Simulation summary

## Pd8Ga in I4/mmm
DFT-PBEsol results
remark: without LO-TO splitting
highest zone-center phonon frequency: 217 cm-1